DFT results

With HSE06, we obtain for Ti_W defect in a free-standing 2H-WSe$_2$ monolayer a stable charge state at midgap Fermi level of -1 e, a highest thermodynamically stable charge state of 0.00 e and a most negative stable charge state of -2 e. With r2SCAN+rVV10, we obtain for Mo interstitial inside the layer of free-standing monolayer 2H-MoS$_2$ a stable charge state at midgap Fermi level of 0.00 e. Calculations on an adatom of H on free-standing monolayer WS2 (2H) under 2% biaxial tension with rev-vdW-DF2 yield a stable charge state at midgap Fermi level of 1 e. With HSE06, we obtain for F_O in free-standing monolayer SnO a stable charge state at midgap Fermi level of 1 e, a highest thermodynamically stable charge state of 1 e and a most negative stable charge state of -1 e. Calculations on substitutional Re on the Mo site with an adjacent H adatom in freestanding single-layer 2H-MoSe$_2$ with HSE06 yield a stable charge state at midgap Fermi level of 0.00 e, a highest thermodynamically stable charge state of 2 e and a most negative stable charge state of 0.00 e. Calculations on S_int inside the layer in free-standing Janus MoSSe monolayer (2H phase) with rev-vdW-DF2 yield a stable charge state at midgap Fermi level of 0.00 e. With dielectric-dependent range-separated hybrid r2SCAN, we obtain for (O$_2$)_Te in free-standing monolayer 2H-MoTe$_2$ a stable charge state at midgap Fermi level of 0.00 e, a highest thermodynamically stable charge state of 1 e and a most negative stable charge state of -1 e. With r2SCAN+rVV10, we obtain for Hf-substitutional Re in freestanding ML 1T-HfS$_2$ a stable charge state at midgap Fermi level of 0.00 e. With r2SCAN+rVV10, we obtain for Br on Se's site in free-standing monolayer InSe a stable charge state at midgap Fermi level of 1 e. With r2SCAN+rVV10, we obtain for Au-for-N substitution in a suspended h-BN monolayer a stable charge state at midgap Fermi level of 0.00 e. Calculations on S-substitutional Ti in freestanding ML 1T-SnS$_2$ with HSE06 (remark: a further charge may be stable) yield a stable charge state at midgap Fermi level of 1 e, a highest thermodynamically stable charge state of 2 e and a most negative stable charge state of -1 e. Calculations on Fe on Pt's site in free-standing monolayer 1T-PtSe2 with rev-vdW-DF2 yield a stable charge state at midgap Fermi level of 0.00 e.